Compound, Case, Method, Remark, Result
gas-phase reaction VI3 → VI2 + I, -, a collision-limit estimate on ωB97M-V//PBE0-D3(BJ), "not checked against measurements; unsure, as CCSD(T) disagrees", log10 of an upper bound on the high-pressure rate constant in s⁻¹ (200 °C) -3.0; log10 of an upper bound on the high-pressure rate constant in s⁻¹ (300 °C) 0.2; log10 of an upper bound on the high-pressure rate constant in s⁻¹ (400 °C) 2.5
gas-phase reaction [Zn(SMe)2]2 → 2 Zn(SMe)2, -, a collision-limit estimate on ωB97M(2)//PBE0-D3(BJ), not checked against measurements, log10 of an upper bound on the high-pressure rate constant in s⁻¹ (200 °C) 4.2; log10 of an upper bound on the high-pressure rate constant in s⁻¹ (300 °C) 6.9; log10 of an upper bound on the high-pressure rate constant in s⁻¹ (400 °C) 8.7
gas-phase reaction BMe2(NHEt) → BMe2 + NHEt, -, a collision-limit estimate on ωB97M-V//PBE0-D3(BJ), not checked against measurements, log10 of an upper bound on the high-pressure rate constant in s⁻¹ (200 °C) -40.7; log10 of an upper bound on the high-pressure rate constant in s⁻¹ (300 °C) -30.1; log10 of an upper bound on the high-pressure rate constant in s⁻¹ (400 °C) -22.7
gas-phase reaction SiCl3(NHEt) → SiCl3 + NHEt, -, a collision-limit estimate on ωB97M-V//PBE0-D3(BJ), not checked against measurements, log10 of an upper bound on the high-pressure rate constant in s⁻¹ (200 °C) -29.3; log10 of an upper bound on the high-pressure rate constant in s⁻¹ (300 °C) -20.8; log10 of an upper bound on the high-pressure rate constant in s⁻¹ (400 °C) -14.8
gas-phase reaction Cu(acac)(NMe3) → Cu(acac) + NMe3, acac: acetylacetonato, a collision-limit estimate on PBE0-D3(BJ), not checked against measurements, log10 of an upper bound on the high-pressure rate constant in s⁻¹ (200 °C) 5.1; log10 of an upper bound on the high-pressure rate constant in s⁻¹ (300 °C) 7.4; log10 of an upper bound on the high-pressure rate constant in s⁻¹ (400 °C) 9.1
gas-phase reaction [HfH4]2 → 2 HfH4, -, a collision-limit estimate on r2SCAN-D4//PBE0-D3(BJ), not checked against measurements, log10 of an upper bound on the high-pressure rate constant in s⁻¹ (200 °C) -2.7; log10 of an upper bound on the high-pressure rate constant in s⁻¹ (300 °C) 0.5; log10 of an upper bound on the high-pressure rate constant in s⁻¹ (400 °C) 2.8
gas-phase reaction ZrH2 → ZrH + H, -, a collision-limit estimate on ωB97M(2)//PBE0-D3(BJ), not checked against measurements; a ground state's spin is unsure; spin-orbit coupling is treated only roughly, log10 of an upper bound on the high-pressure rate constant in s⁻¹ (200 °C) -17.5; log10 of an upper bound on the high-pressure rate constant in s⁻¹ (300 °C) -11.7; log10 of an upper bound on the high-pressure rate constant in s⁻¹ (400 °C) -7.7
gas-phase reaction Si(SiH3)(OMe)3 → Si(SiH3)(OMe)2 + OMe, -, a collision-limit estimate on ωB97M-V//PBE0-D3(BJ), not checked against measurements, log10 of an upper bound on the high-pressure rate constant in s⁻¹ (200 °C) -34.6; log10 of an upper bound on the high-pressure rate constant in s⁻¹ (300 °C) -25.2; log10 of an upper bound on the high-pressure rate constant in s⁻¹ (400 °C) -18.5
gas-phase reaction GeMe3(NHEt) → GeMe3 + NHEt, -, a collision-limit estimate on ωB97M-V//PBE0-D3(BJ), not checked against measurements, log10 of an upper bound on the high-pressure rate constant in s⁻¹ (200 °C) -18.3; log10 of an upper bound on the high-pressure rate constant in s⁻¹ (300 °C) -11.8; log10 of an upper bound on the high-pressure rate constant in s⁻¹ (400 °C) -7.2
gas-phase reaction W(iBu)F5 → WF5 + iBu, -, a collision-limit estimate on CCSD(T)//PBE0-D3(BJ), not checked against measurements, log10 of an upper bound on the high-pressure rate constant in s⁻¹ (200 °C) -0.6; log10 of an upper bound on the high-pressure rate constant in s⁻¹ (300 °C) 3.2; log10 of an upper bound on the high-pressure rate constant in s⁻¹ (400 °C) 5.8
the gas-phase reaction ReO3Cl → ReO3 + Cl, -, a collision-limit estimate on CCSD(T)//PBE0-D3(BJ), not checked against measurements, log10 of an upper bound on the high-pressure rate constant in s⁻¹ (200 °C) -26.6; log10 of an upper bound on the high-pressure rate constant in s⁻¹ (300 °C) -19.0; log10 of an upper bound on the high-pressure rate constant in s⁻¹ (400 °C) -13.7
the gas-phase reaction AlH2(CF3) → AlH2 + CF3, -, a collision-limit estimate on r2SCAN-D4//PBE0-D3(BJ), not checked against measurements, log10 of an upper bound on the high-pressure rate constant in s⁻¹ (200 °C) -15.8; log10 of an upper bound on the high-pressure rate constant in s⁻¹ (300 °C) -10.1; log10 of an upper bound on the high-pressure rate constant in s⁻¹ (400 °C) -6.0
the gas-phase reaction TiF4(NCMe) → TiF4 + MeCN, NCMe: acetonitrile, a collision-limit estimate on PBE0-D3(BJ), not checked against measurements; at the collision or kT/h limit, log10 of an upper bound on the high-pressure rate constant in s⁻¹ (400 °C) 13.1
the gas-phase reaction BHEt2 → BHEt + Et, -, a collision-limit estimate on r2SCAN-D4//PBE0-D3(BJ), not checked against measurements, log10 of an upper bound on the high-pressure rate constant in s⁻¹ (200 °C) -22.6; log10 of an upper bound on the high-pressure rate constant in s⁻¹ (300 °C) -15.2; log10 of an upper bound on the high-pressure rate constant in s⁻¹ (400 °C) -9.9
gas-phase reaction SeMe(hmds) → SeMe + hmds, hmds: bis(trimethylsilyl)amido, a collision-limit estimate on CCSD(T)//PBE0-D3(BJ), not checked against measurements, log10 of an upper bound on the high-pressure rate constant in s⁻¹ (200 °C) -9.4; log10 of an upper bound on the high-pressure rate constant in s⁻¹ (300 °C) -4.3; log10 of an upper bound on the high-pressure rate constant in s⁻¹ (400 °C) -0.7
gas-phase reaction As(SiH3)Cl2 → AsCl2 + SiH3, -, a collision-limit estimate on ωB97M-V//PBE0-D3(BJ), not checked against measurements, log10 of an upper bound on the high-pressure rate constant in s⁻¹ (200 °C) -8.0; log10 of an upper bound on the high-pressure rate constant in s⁻¹ (300 °C) -3.5; log10 of an upper bound on the high-pressure rate constant in s⁻¹ (400 °C) -0.4